We ran GGA-PBEsol on a slab model of the (001) surface of NiB (approximately 9 Å thick, with P on the outermost B sites) and found that its density of states within about 0.2 eV of the Fermi level is 0.315 states/eV per atom.
When a neutral Mg-site vacancy (VMg) (site 1 of 2) in Mg$_{2}$SnSiN$_{4}$ (space group I$\bar{4}$, tetragonal) (supercell of 32 atoms) is calculated with r2SCAN meta-GGA, the calculated widest gap near the Fermi level is 1.523 eV and the calculated gap between filled and empty levels is 0.000 eV.
We ran GGA-PBE on the (110) surface of Mo2CoNi (space group Pmmm) (8.6 Å film) and found that its work function is 4.9 eV.
We ran r2SCAN meta-GGA on TiRu2Al (space group P4/mmm) (remark: doubtful: the average over energy may be far from the value at the Fermi level itself, and can even change the other way) and found that its density of states within about 0.4 eV of the Fermi level is 0.515 states/eV per atom.
When BeZnO2 (space group Pmn21) is calculated with MACE-MPA-0 (machine-learned potential), the shear modulus (Hill average) is 74.61 GPa and the Young's modulus (Hill average) is 193.1 GPa.
We ran PBE+D3 on O replacing N (ON) (site 2 of 4) in GeSi$_{2}$N$_{4}$ (space group P2$_{1}$/m, monoclinic) (site fraction 1/16) and found that its net spin moment of the cell is 0.999 μB and its largest spin moment on one atom is 0.320 μB.
We ran GGA-PBEsol on the (0001) surface plane of corundum V$_{2}$O$_{3}$ (9.5 Å thick film) and found that its surface energy is 1.9 J/m².
We ran HSE06@PBE on zinc blende ZnTe and found that its calculated band gap is 1.9 eV. Experiment gives ZnTe (F-43m) a band gap of 2.25 eV (zinc blende).
When W$_{2}$Co$_{2}$BAs (space group Pmn2$_{1}$, orthorhombic) is calculated with MACE-MPA-0 (machine-learned potential), the bulk modulus is 307 GPa.
We ran GGA-PBE on the (010) surface plane of GeSiO$_{4}$ (space group Cmmm, orthorhombic) (9.2 Å thick film) and found that its calculated smallest direct gap is 1.925 eV.
When the neutral N self-interstitial ($\mathrm{N_{i}}$) in Sc$_{5}$InN$_{6}$ (space group C2/m, monoclinic) (24-atom cell, chemical potentials of the pure elements) is calculated with MACE-MPA-0+D3(BJ) (machine-learned potential), the formation energy is 3.4 eV.
When TiSi (space group Cmmm, orthorhombic) is calculated with GGA-PBEsol, the density of states within about 0.2 eV of the Fermi level is 0.540 states/eV per atom and the mean Fermi velocity is 4.407 10⁵ m/s.
We ran MACE-MPA-0 (machine-learned potential) on FePd (space group R-3m) and found that its bulk modulus is 164 GPa.
When 2H-TaS2 (space group P63/mmc) is calculated with rev-vdW-DF2 (remark: doubtful), the density of states within about 0.4 eV of the Fermi level is 0.615 states/eV per atom.
When HfTi$_{7}$Si$_{8}$ (space group Fmmm, orthorhombic) is calculated with r2SCAN meta-GGA, the lattice constant a is 7.367 Å, the lattice constant b is 8.519 Å and the lattice constant c is 15.14 Å.
When a neutral O-site vacancy (VO) (1-fold site) in tetragonal PbTiO$_{3}$ (space group P4mm, tetragonal) (30-atom cell, chemical potentials of the pure elements) is calculated with SevenNet-0 (machine-learned potential), the formation energy is 4.9 eV.
When P replacing S (PS) (4-fold site) in AgTaS$_{3}$ (space group Cmcm, orthorhombic) (site fraction 1/18) is calculated with AM05 (remark: doubtful: it includes the strain energy of another functional's geometry), the substitution energy is 1.4 eV.
We ran GGA-PBE on the (11$\bar{2}$0) surface plane of Cd$_{2}$AsCl (space group P3m1, trigonal) (9.0 Å thick film) and found that its electron affinity is 4.4 eV.
We ran GGA-PBEsol on the (100) surface plane of Al$_{5}$P$_{4}$As (space group I$\bar{4}$, tetragonal) (8.7 Å thick film) and found that its calculated smallest direct gap is 0.839 eV.
When a 2D sheet of BiSbTe$_{3}$ (space group R3m, rhombohedral) (1L) is calculated with PBE0@PBE (remark: doubtful), the electron affinity is 3.8 eV.
We ran r2SCAN+rVV10 on a 2D sheet of BN (space group P$\bar{6}$m2, hexagonal) (2 layers thick) and found that its mean distance to the nearest neighbour is 1.443 Å, its height between the outermost atoms is 3.291 Å and its mean spacing of the layers is 3.290 Å.
When NiCuZn2 (space group Pmmm) (under -2.4% of biaxial strain in the (010) plane ({001} on the underlying tetragonal axes)) is calculated with r2SCAN meta-GGA, the density of states within about 0.4 eV of the Fermi level is 0.362 states/eV per atom.
When the (11$\bar{2}$0) surface plane of NiZnGaBi (space group P3m1, trigonal) (4.1 Å thick film) is calculated with RPBE (remark: doubtful: it includes the strain energy of another functional's geometry), the surface energy is 0.6 J/m².
We ran GGA-PBEsol on a neutral Al-site vacancy (VAl) in MgCu2-type SrAl$_{2}$ (strontium-rich, 48 atoms/cell) (remark: doubtful) and found that its formation energy is 0.9 eV.